First-principles data

According to r²SCAN, Rb2TiIr3O12 (R-3m) has a theoretical density of 6.31 g/cc, a signed distance to the hull of all other phases (positive above) of 33 meV/atom and an atomisation energy per atom of 4.80 eV/atom.

At the GGA-PBEsol level, Ti2MnAl5 (P4/mmm) shows a theoretical density of 4.04 g/cc, a signed distance to the hull of all other phases (positive above) of 6 meV/atom and a density of states at the Fermi energy of 0.34 per eV per atom.

At the r2SCAN+U level, CrAsO4 (I41md) shows a theoretical density of 5.51 g/cc.

At the r²SCAN level, SrFeF5 (C2/c) shows a theoretical density of 3.53 g/cc, a signed distance to the hull of all other phases (positive above) of 33 meV/atom and an atomisation energy per atom of 4.85 eV/atom.